full-Heusler LiPd2Ge, r2SCAN-optimized geometry by PBEsol + Boltzmann transport with a constant mean free path (remark: the same calculation in r2SCAN missed its lab check; the lattice has imaginary phonons at 295 K in one or more functionals) -> ordinary Hall coefficient for ωcτ ≪ 1 at 295 K (RH < 0 for electrons) -0.001 ×10⁻¹⁰ m³/C
amorphous indium gallium zinc oxide with an atomic ratio of In:Ga:Zn = 1:2:1, O atom (bonded to 1 In, 2 Ga and 1 Zn; 3.02 Å from the defect) at interstitial H (charge -1; as a hydroxyl; nearest metals Zn at 2.4 Å, Ga at 2.5 Å, Zn at 2.6 Å, Ga at 2.7 Å and Zn at 2.7 Å) by r²SCAN (remark: not checked against measurements; a learned potential made the glass; it may ionize in a larger cell; metals trap two of the electrons, and in HSE06 such forms are almost never as stable as charge +1; without the cell's charged background, about 0.2 eV higher per unit of positive charge; with the core hole its sign may differ) -> O 1s BE shift (initial state only) vs. mean O BE of the defect-free film 0.62 eV, O 1s BE shift (initial state only, same atom, defective minus pristine) 0.01 eV
clean Si(001)-2×1 terminated by a monolayer of Sb, neutral Ge atom on Si's site, 2.36 nm² slab cell by rev-vdW-DF2//r²SCAN+rVV10 (remark: r2SCAN+rVV10 missed its lab check) -> segregation energy from layer 9 to layer 2, negative if favorable -0.07 eV, ΔE(9→3) between dimer rows, negative when favorable -0.04 eV, ΔE(9→4) between dimer rows, negative when favorable -0.04 eV, E_seg(9→4), site below a dimer row, negative = favourable 0.02 eV, segregation energy from the ninth to the sixth atomic layer, negative if favourable 0.00 eV
thermal ALD of Mo on Mo(110) from Mo(PF3)6, then N2H4, doses: 10 Pa for 2 s then 100 Pa for 10 s, with 5 s purges by a mean-field microkinetic model on r²SCAN+rVV10//rev-vdW-DF2 (worse than guessing on published processes) (remark: this model missed its lab check; saturation is unsure, as dense layers rebuild the surface; no growth of Mo, with solid MoN favoured; that may be false, as this functional puts deposition too far uphill) -> net number of Mo atoms deposited per unit area per cycle at 200 °C 0.00 atoms/nm², net number of Mo atoms deposited per unit area per cycle at 300 °C 0.00 atoms/nm², net number of Mo atoms deposited per unit area per cycle at 400 °C 0.00 atoms/nm²
InGaZnO4 (P2/m), oxygen–zinc divacancy, ordered-cation cell, O site, neighbours 2 Ga + 2 Zn, d_avg = 1.99 Å, M = 0 μB (q = +2), M = 1 μB (q = +1), metastable at q = +1 by r²SCAN (remark: one charge is never the lowest (negative U); one charge would lose its carrier to a band) -> mass-weighted displacement ΔQ between charge states +2 and +1 4.06 amu^½ Å, largest single-atom relaxation between charge states +2 and +1 0.32 Å
As substituting for Si at the Σ5 (210)[001] symmetric tilt grain boundary in fluorite NiSi2, one solute atom per 1.30 nm² by GGA-PBEsol (remark: not checked against measurements) -> solute segregation energy to the energetically preferred site from a substitutional site in bulk NiSi2 (negative if bound) -0.56 eV
wurtzite GaN (P63mc), interstitial N, charge +2, C1 but nearly Cs symmetry by r²SCAN -> nitrogen–nitrogen bond distance in the defect centre 1.190 Å, total magnetic moment (spin contribution) 1 μB
polar o-ZrO2 co-doped with cation-site Gd (12.5%) and anion-site F (6.25%), stress-free, one Zr28Gd4O60F4 SQS, monodomain, 1 = long axis, 3 = polarization direction with fluorite as the nonpolar reference by r²SCAN+rVV10 (remark: not checked against measurements) -> second-order elastic constant C44 79 GPa, second-order elastic constant C55 79 GPa, second-order elastic constant C66 109 GPa
removal of one neutral CO fragment from the free RuBr2(CO)3⁻ ion to leave RuBr2(CO)2⁻ by ωB97M-V//ωB97X-D3(BJ) (remark: not checked against measurements) -> E_diss at 0 K 0.81 eV
elementary step TiCl4* + AlCl3* → AlCl4* + TiCl3* on Al-terminated Al3Ti(110) by r²SCAN+rVV10//rev-vdW-DF2 (remark: this method puts whole depositions too far uphill; may include the slab's own magnetism) -> reaction energy for separately adsorbed reactants and products 0.67 eV
vapor-phase elimination of atomic F from WF5(SH) to give WF4(SH) by B2GP-PLYP-D3(BJ)//ωB97X-D3(BJ) (remark: not checked against measurements) -> bond dissociation energy at 0 K 4.22 eV
polar orthorhombic (Pca21) HfO2, stress-free, single domain, axis 1 the long one and 3 along the polarization as counted from fluorite by DFT-LDA (remark: not checked against measurements) -> d33 -2.5 pm/V, d31 -1.4 pm/V, d32 -1.8 pm/V, d15 -1.6 pm/V, d24 7.3 pm/V, effective thin-film piezoelectric constant d33,f, clamped in plane, along c -3.64 pm/V
a shorted capacitor of wurtzite GaN (0001) between NiAl(110) electrodes, 8 cation planes thick, CsCl-type NiAl strained to fit the film, abrupt single-domain model, at the interface that the polarization points toward by r²SCAN+rVV10 (remark: not checked against measurements) -> surface density of contacts between the film's Ga and the electrode's Ni 11.4 per nm², minimum distance between Ga in the film and Ni in the electrode 2.42 Å, average Ga(film)–Ni(electrode) contact distance 2.57 Å, surface density of contacts between the film's Ga and the electrode's Al 9.1 per nm², minimum distance between Ga in the film and Al in the electrode 2.81 Å, average Ga(film)–Al(electrode) contact distance 2.83 Å
4H-SiC(0001), with one H on each top Si atom, after replacing 9.2 H per nm² by F, removal of one surface atom as SiF(g), lateral cell area of 0.98 nm² by RPBE//r²SCAN+rVV10 (remark: not checked against measurements; a rebuilt layer, which a real surface needn't reach; an upper bound; on the hexagonally stacked one of this polytype's two terraces) -> minimum removal energy over the sites sampled, any ligands coming from the surface 8.38 eV
bare W(110), trichloro(cyclopentadienyl)hafnium adsorbed on a full inhibitor layer of aniline (bound by aniline → C6H6N* + ½ H2; 2.0 per nm²), less one molecule per cell,, 1.48 nm² cell by transition-state theory on optB88-vdW//r²SCAN+rVV10 (remark: not checked against measurements; with estimated vibrations) -> Arrhenius activation energy of molecular desorption at 250 °C 2.20 eV, log10 k_des (k_des in s⁻¹) for desorption of the intact molecule at 150 °C -7.6, log10 k_des (k_des in s⁻¹) for desorption of the intact molecule at 250 °C -2.5, log10 k_des (k_des in s⁻¹) for desorption of the intact molecule at 350 °C 0.8
R3m InGaZnO4 with 11.1% of the Ga atoms replaced by Ce (1.4×10²¹ cm⁻³), crystal with separate Ga and Zn layers, neutral dopants in a periodic supercell, undoped r2SCAN lattice parameters, without SOC by r²SCAN (remark: not checked against measurements; dopant states pin the Fermi level, so the carrier count is an estimate) -> fraction of the conduction band edge state on cerium 6.1 %, CB edge exchange splitting (minority spin minus majority spin) 0.066 eV
pre-reactive complex for the silylation reaction CuCl + Si2Cl6 → Cu(SiCl3) + SiCl4 in the gas phase, multiplicity: singlet by ωB97X-D3(BJ) -> entropy minus the summed entropies of the isolated reactants, all at 1 bar and 298 K -131.2 J/(mol K), bond length d_Cu–Cl of the additional bond between the two reacting species 2.23 Å, MBO(Cu–Cl) for the additional bond between reactants 1 and 2 0.48, Σq_Hirshfeld (atoms of reactant 1) -0.22 e
cyclo[CH2CH2CH2CH2CH2CH2CH2CH2]* + * → cyclo[CH2CH2CH2CH2CH2CH2CH2CH]* + H* over Cu(111) by harmonic transition-state theory on r²SCAN+rVV10//rev-vdW-DF2 (remark: the same calculation in rev-vdW-DF2 missed its lab check on barriers) -> log₁₀ of the forward rate constant kf (s⁻¹) at 200 °C -1.0, log₁₀ of the forward rate constant kf (s⁻¹) at 300 °C 1.4, log₁₀ of the forward rate constant kf (s⁻¹) at 400 °C 3.1, log10 of the reverse rate constant in s⁻¹ at 300 °C, per site at unit coverages 8.7, log10 of the reaction probability per incident gas molecule at 300 °C -8.0
SiBrI* dissociation to SiBr* and I* on C54-phase TiSi2(131) with mixed Si/Ti termination (indexed with a < b < c) by optB88-vdW//rev-vdW-DF2 (remark: the same calculation in rev-vdW-DF2 missed its lab check; a bond is so stretched that an adsorbate may be little more than its pieces; a lower path, on which other bonds change too, may exist; the barrier may be far too high, as the path may not begin at the reactant's lowest pose; the path may not begin at the reactant's pose) -> ETS − EIS, with the adsorbed reactant as initial state 1.04 eV
tantalum incorporated substitutionally at one site in the highest atomic plane of the stepped iridium (211) surface by RPBE on rescaled rev-vdW-DF2 geometries (remark: the same calculation in rev-vdW-DF2 missed its lab check on pure metals) -> formation energy of substitutional Ta on the Ir site (referenced to the elemental solids) -1.56 eV, ΔE_seg (this site minus the equivalent site at 4.6 Å depth) 0.40 eV
antipolar orthorhombic (Pbca) Hf0.5Zr0.5O2 with Ga on 6.25% of the cation sites and compensating vacancies on 1.56% of the O sites, clamped to the polar phase's (111) plane at -3% biaxial strain, in its own lowest orientation, one quasi-random Hf15Zr15Ga2O63 cell by r²SCAN (remark: not checked against measurements) -> calculated band gap Eg (counting any defect levels) 3.85 eV
V2AlC (P63/mmc), Si migration by the interstitial mechanism by HSE06 on r²SCAN geometries (remark: not checked against measurements; a hybrid on so coarse a k-mesh is unreliable in a metal) -> migration energy in the (001) plane 0.39 eV
reaction GaCl(NH2)2(g) + e⁻ → Ga(NH2)2⁺(g) + Cl(g) + 2e⁻ by CCSD(T)//ωB97X-D3(BJ) (remark: not checked against measurements) -> thermodynamic threshold energy at 0 K 11.24 eV
neutral Au atom interacting with a neutral Tl atom in vacuum, lowest-energy state found, with respect to the isolated atoms by scalar-relativistic LDA (remark: not checked against measurements; lacks spin-orbit coupling, which matters here) -> pair potential V(r) at r = 1.2 Å 160.4 eV, pair potential V(r) at r = 1.3 Å 104.4 eV, pair potential V(r) at r = 1.4 Å 68.08 eV, pair potential V(r) at r = 1.5 Å 43.55 eV, pair potential V(r) at r = 1.6 Å 26.80 eV, pair potential V(r) at r = 1.8 Å 8.504 eV